Simulation summary

When the reaction Hf(CH3O)(MeCp)2(NH3)* → Hf(CH3OH)(MeCp)2(NH2)* on Hf/N-terminated HfN(100) is calculated with harmonic transition-state theory on rev-vdW-DF2 (remark: this method missed its lab check on barriers; the path's real top is probably higher; only an estimate, as no saddle converged), the log10(kf/s⁻¹) at 200 °C is 0.9, the log10(kf/s⁻¹) at 300 °C is 2.7, the log10(kf/s⁻¹) at 400 °C is 4.1 and the log10(k_−1/s⁻¹), reverse step, T = 300 °C is 7.2.

When a bilayer of GaSe-type Ga2SSe (Se-Ga-Ga-S from the bottom) on PtSe2 in AbC CbbC stacking (atomic planes listed from the bottom, A/B/C for anions, layers strained to share one in-plane unit cell) is calculated with optB86b-vdW (remark: not checked against measurements; sensitive to the choice of valence shells), the energy relative to AbC AccA stacking is 79.52 meV per unit cell and the vdW gap d_vdW (atomic plane to atomic plane) is 3.787 Å.

We ran HSE06 on an Au substitutional in diamond-cubic germanium (ground-state configuration in each charge state) (remark: the spin is unsure) and found that its ΔEf (q = 0) at a hydrostatic volume change ΔV/V0 = -1.5% is 33 meV, its ΔEf (q = 0) at a hydrostatic volume change ΔV/V0 = +1.5% is -33 meV, its ΔE_form (-1% strain, uniaxial stress ∥ [110], q = 0, most stable orientation) is 11 meV and its ΔE_form (+1% strain, uniaxial stress ∥ [110], q = 0, most stable orientation) is -16 meV.

We ran ωB97X-D3(BJ) on the gas-phase reaction W(NH2)2Cl4 + NH3 → W(NH2)3Cl3 + HCl and found that its entropy change of the reaction at 298 K and 1 bar is -5.1 J/(mol K) and its vibrational zero-point term in ΔrH is -4.7 kJ mol⁻¹.

When the band of the antisymmetric Si-C stretch of C bonded to four Si (mixed with the rock of SiH3 bonded to C; one mode per cell) at the reacting site after the step SiH4(g) → SiH3* + H* (at the two atoms of one dimer (bare Si and bare C)) on clean 2×1-reconstructed Si(001) surface (slab model with a cell area of 2.4 nm²) is calculated with PBEsol (remark: another conformer than in r2SCAN+rVV10; the product may have lower forms), the band position (harmonic approximation) is 698 cm-1.

When Si-site Cr in zinc blende SiGe (an ordered alloy, charge -1, spin 3/2, about C3v symmetry, nucleus: Cr with 4 Ge at 2.45 to 2.46 Å, part of the defect and with the most spin) is calculated with PBEsol on HSE06 geometries (remark: not checked against measurements; may be spin-contaminated), the ⁵³Cr quadrupolar coupling constant CQ is 16.9 MHz.

When an ordered monolayer of the phosphonic acid C7H9O3P (R-PO(OH)2 → RPO3H* + ½ H2, R = benzyl) on bare Rh(111) (3.22 molecules per nm², 1 per cell) is calculated with r²SCAN+rVV10 on rev-vdW-DF2 geometries (remark: this kind of calculation missed its lab check; such changes were mostly too negative), the coating-induced work function change is -1.03 eV.

When an O atom (bonded to 2 In and 2 Ga at 1.85 to 2.44 Å) in amorphous oxide of In and Ga in the atomic ratio 3:1 (pristine structure from quench run 8) is calculated with HSE06 on r²SCAN geometries (remark: such values missed their lab check; a learned potential made the glass), the ¹⁷O NMR quadrupolar coupling parameter C_Q is 2.89 MHz.

When an O atom (neighbours Ga at 1.82 Å (which has 4 O), Ga at 1.86 Å (4 O), Ga at 2.13 Å (5 O); 3.87 Å from the defect) at an O vacancy holding one H (charge -1; as H on metal; the missing O was bonded to 3 Ga; nearest metals Ga at 1.7 Å, Ga at 1.9 Å, Ga at 2.1 Å, Ga at 3.1 Å and Ga at 3.3 Å) in non-crystalline Ga2O3 is calculated with r²SCAN (remark: such values missed their lab check; a learned potential made the glass; metals trap two of the electrons; includes a lasting rearrangement of the glass), the ¹⁷O NMR quadrupolar coupling parameter C_Q is 4.14 MHz and the asymmetry ηQ of the quadrupole coupling tensor is 0.79.

We ran HSE06 on interstitial-type O defect near the interface of a monoclinic HfO2(001) layer on non-crystalline SiO2 (located 5.2 Å inside the amorphous SiO2 layer from interface 2, coordinated by 1 O + 2 Si at charge +1 and by 2 Si at charge -2) (remark: one site in one model; a metastable level; the defect moves or rebonds away from this site; not converged with the cell's size; this method missed its lab check) and found that its trap energy above the monoclinic HfO2 valence band, -1/-2 transition is 1.88 eV, its EC(m-HfO2) − E(-1/-2) is 3.81 eV, its -1/-2 CTL referenced to the VBM of amorphous SiO2 is 2.48 eV and its EC − Et (-1/-2, a-SiO2) is 4.99 eV.

We ran HSE06 on Si-site B adjacent to Si-site B in 3C-silicon carbide (3C polytype, charge -1, spin 1/2, about Cs symmetry, nucleus: Si with 4 C at 1.88 to 1.90 Å, 4.92 Å from the atom with the most spin, mean of 2 alike) (remark: the isotropic part lacks core polarization) and found that its ²⁹Si isotropic hyperfine coupling constant is -9.89 MHz and its ²⁹Si dipolar hyperfine coupling T (A∥ = a_iso + 2T) is -2.18 MHz.

We ran BEEF-vdW on rev-vdW-DF2 geometries on an ordered monolayer of the alcohol C4H10O (R-OH → RO* + ½ H2, R = butyl) on clean Ni(111) (1-molecule cell, 3.85 molecules/nm²) (remark: this kind of calculation missed its lab check; such changes were mostly too negative) and found that its coating-induced work function change is -1.59 eV.

We ran LAK on r²SCAN geometries on an O atom (bonded to 1 In and 2 Ga; to 2 In and 2 Ga without the defect; 3.22 Å from the defect) at an O vacancy with one H 2.7 Å away (charge -1; as H on metal; the missing O was bonded to 2 In and 1 Ga; the metals nearest to the vacant site are In at 1.5 Å, Ga at 1.7 Å, In at 2.9 Å, Zn at 3.2 Å and In at 3.3 Å) in amorphous In-Ga-Zn-O (In:Ga:Zn = 3:1:1) (remark: such values missed their lab check; a learned potential made the glass; metals trap two of the electrons, and in HSE06 such forms are almost never as stable as charge +1; includes a lasting rearrangement of the glass) and found that its ¹⁷O NMR quadrupolar coupling parameter C_Q is 4.61 MHz.

We ran HISS on Si on C's site near the interface of nitrided SiO2 on 4H-SiC(11-20) (2.1 Å into the 4H-SiC from interface 2, at a site bonded to 4 Si, Fermi level at the VBM of 4H-SiC, against Si and graphite) (remark: one site in one model; not checked against measurements) and found that its E_f (q = +2) is 3.62 eV, its E_f (q = +1) is 3.87 eV and its E_f (q = 0) is 4.36 eV.

We ran r²SCAN on Ga substituting for Al at the Σ9 (221)[1-10] symmetric tilt grain boundary in fcc Al (one Ga atom per 0.48 nm² of boundary, pulled along its normal at 0 K with the lateral lattice held, 80-site bicrystal 5.6 Å across at its narrowest with boundaries 14 Å apart, strain counted from the clean bicrystal's length, tension positive) (remark: not fully relaxed; a rearranged structure's, as it has already given way in part) and found that its stress along the loading direction at 20.25% strain is 7.2 GPa and its stress along the loading direction at 21% strain is 6.1 GPa.

We ran HSE06 on r²SCAN geometries on a Zn atom (bonded to 4 O; 2.47 Å from the defect) at an O vacancy holding one H (charge -1; as H on metal; the missing O was bonded to 3 Ga; nearest metals Ga at 1.7 Å, Ga at 1.8 Å, Ga at 2.2 Å, Zn at 2.9 Å and Ga at 3.1 Å) in amorphous oxide of Ga and Zn in the atomic ratio 2:1 (remark: such values missed their lab check; a learned potential made the glass; metals trap two of the electrons) and found that its QCC C_Q for Zn-67 is 28.6 MHz.

When the second intermediate on the aqueous F⁻ pathway for breaking the Si-N bond of the SiF3-N(CH3)SiH3 cluster representing SiCN (3 further explicit waters, etchant at 1 mol/L, associative path; at this point: adduct) is calculated with ωB97M-V/SMD//B3LYP-D4, the Si–N(leaving group) Wiberg bond index is 0.63, the net atomic charge of the silicon centre from intrinsic atomic orbitals is 1.93 e, the leaving N atom charge (IAO) is -1.03 e and the Si–O Wiberg index for the newly created bond is 0.34.

When the reactant complex of the gas-phase abstraction Ir(acac)3 + OH → Ir(CH3C(O)CHC(CH2)O)(acac)2 + H2O (doublet; acac: acetylacetonate) is calculated with PBE0-D3(BJ)//ωB97X-D3(BJ) (remark: not checked against measurements), the H(298 K) − ΣH(free reactants, 298 K) is -44.7 kJ mol⁻¹.

When an ordered monolayer of the carboxylic acid C13H26O2 (R-COOH → RCOO* + ½ H2, R = dodecyl) on bare (110) surface of RuAl is calculated with BEEF-vdW on rev-vdW-DF2 geometries (remark: not checked against measurements; r2SCAN+rVV10's magnetism here may be an artefact; a small difference, which magnifies errors), the differential reaction energy per molecule from 3.19 to 3.99 molecules/nm² (negative = favorable) is -2.3 eV and the differential reaction energy per molecule from 3.99 to 5.32 molecules/nm² (negative = favorable) is -0.7 eV.

We ran HSE06 on Cd-site Gd in zinc blende cadmium telluride (remark: this method missed its lab check) and found that its highest stable charge state is 1 e and its lower limit of the stable charge states is 0.00 e.

When a free-standing 1.2 nm thick (10-10) film of tantalum disilicide [P6222] (17 atomic planes thick, silicon outermost on each side, initially 0.66 Å from the silicon plane beneath, conduction along [0001] at 300 K) is calculated with PBEsol on rescaled r²SCAN geometries (remark: not checked against measurements), the Sharvin conductance per width GSh/W at a Fermi-level offset of -0.2 eV is 2.70 G₀/nm, the Sharvin conductance per width GSh/W at a Fermi-level offset of -0.1 eV is 4.37 G₀/nm, the Sharvin conductance per width GSh/W at a Fermi-level offset of +0.1 eV is 5.88 G₀/nm and the Sharvin conductance per width GSh/W at a Fermi-level offset of +0.2 eV is 5.12 G₀/nm.

When a P self-interstitial in cubic gallium phosphide (total magnetization (μB): 0 for q = +1, 1 for q = 0, metastable minimum for q = +1) is calculated with HSE06 (remark: such values missed their lab check), the structural relaxation energy of the q = +1 state from the atomic positions of the q = 0 state is 0.25 eV, the Huang–Rhys factor in charge state +1, starting from the geometry of charge state 0 is 25, the effective vibrational energy ħΩ of the charge +1 state along the +1/0 configuration coordinate is 9 meV, the structural relaxation energy of the q = 0 state from the atomic positions of the q = +1 state is 0.26 eV, the Huang–Rhys factor in charge state 0, starting from the geometry of charge state +1 is 19 and the effective vibrational energy ħΩ of the charge 0 state along the +1/0 configuration coordinate is 13 meV.

When Ga-site vanadium in luzonite Ga3AlAs4 (alloy with ordered site occupancies) is calculated with r²SCAN with HSE06 band edges (remark: this method missed its lab check), the highest stable charge state is 0.00 e and the lower limit of the stable charge states is -1 e.

When an ordered monolayer of the amine C4H11N (R-NH2 → RNH2*, R = butyl) on bare rutile SnO2(110) (2-molecule cell, 4.66 molecules/nm²) is calculated with rev-vdW-DF2 (remark: sensitive to the slab's thickness; not every molecule is bonded to the surface), the gauche defect count of the molecular tails is 0 per cell, the mean count of surface attachment bonds is 0.5 per molecule and the N_ads–Sn_surf bond distance is 2.24 Å.

When a H interstitial defect adjacent to Ti-site Mg in anatase titanium dioxide [I41/amd] (charge 0, spin 1/2, about Cs symmetry, nucleus: Mg with 6 O at 2.04 to 2.18 Å, part of the defect, 2.18 Å from the atom with the most spin) is calculated with DD-PBE0 on HSE06 geometries (remark: this charge is never the stable one), the magnesium-25 quadrupole coupling constant eQV_zz/h is 4.66 MHz and the net spin within the atom's Voronoi cell is -0.001 electrons.

We ran rev-vdW-DF2 on CH2OH adsorbed on Ru(0001) precovered with 2.0 CH2CHCHCH2 per nm² (1.02 nm² cell) and found that its adsorbate net charge from Bader charge analysis is -0.34 e, its work-function difference between the surface with and without the adsorbate is -0.21 eV and its highest-frequency harmonic mode of the adsorbate is 3431 cm-1.

When an In atom (bonded to 6 O; 3.94 Å from the defect) at an O vacancy with one H 2.5 Å away (charge -1; as H on metal; the missing O was bonded to 1 In and 2 Zn; the metals nearest to the vacant site are Zn at 1.2 Å, In at 1.9 Å, Zn at 2.8 Å, Ga at 3.1 Å and Ga at 3.4 Å) in amorphous InGaZnO4 of low density (5.24 g/cm³) is calculated with HSE06 on r²SCAN geometries (remark: such values missed their lab check, which had only other elements; a learned potential made the glass; metals trap two of the electrons, and in HSE06 such forms are almost never as stable as charge +1), the C_Q (e²qQ/h) of ¹¹⁵In is -352 MHz.

When a Ni atom (in H3N2Ni; bonded to 2 N, and to 2 O of the surface) of the adsorbed product of the step O-Ni(acac)* + N2H4 → O-Ni(NHNH2)* + Hacac (earlier: Ni(acac)2 binds at O-H and loses acac as Hacac) on α-cristobalite SiO2(101) slab with single (Q3) silanols at a coverage of 4.9 nm⁻² (surface concentration Γ = 0.61 nm⁻²) is calculated with r²SCAN ΔSCF on r²SCAN+rVV10 geometries (remark: not checked against measurements; the product may have lower forms; less sure for a transition metal in a compound), the initial-state part of the Ni 2p3/2 shift (relative to Ni bonded to 4 O in gaseous Ni(acac)2) is 0.10 eV.

When TS1 (Al(OH)2(H2O)-AsH2 + H3PO4, Al–As cleavage, AlAs cluster model, aq.) (3 further explicit waters, etchant at 1 mol/L, a path on which the metal first binds the new group; at this point: Al-O forms) is calculated with B3LYP-D4/C-PCM, the Al–As_LG distance (LG: leaving group) is 2.438 Å, the abs(ν_imag) is 72 cm-1, the aluminum–oxygen separation along the forming bond is 2.674 Å and the attack angle relative to the bond to the leaving group is 82 degrees.

We ran HSE06 on Na on Ga's site in zinc-blende GaAs [F-43m] (net spin 0 μB at charge 0 and 1 μB at charge -1) (remark: the spin is unsure; may be a broken-symmetry spin state; such energies were too low in their lab check) and found that its vertical PL energy, conduction band electron captured by the defect at q = 0 is 0.93 eV and its optical ionization energy (vertical) for hole detrapping from charge 0 is 0.42 eV.

When AlP (F-43m) at 6.25% O occupancy of the P site (1.5×10²¹ O atoms per cm³) (regular array of uncharged dopant atoms, r2SCAN-optimized cell of the undoped host, site point group 3m, spin-orbit effects omitted) is calculated with r²SCAN (remark: not checked against measurements; other states lie between the host-like edges), the calculated Eg(doped) − Eg(undoped), taken between host-like band edges is 0.094 eV.

When the reaction MoOF4* → MoOF3* + F* on Mo(110) precovered with 10.7 Si per nm² (1.12 nm² cell) is calculated with r²SCAN+rVV10//rev-vdW-DF2 (remark: the same calculation in rev-vdW-DF2 missed its lab check on clean surfaces' barriers), the barrier height from the adsorbed reactant to the transition state is 0.15 eV and the apparent activation barrier, referenced to the gas-phase reactant is -1.06 eV.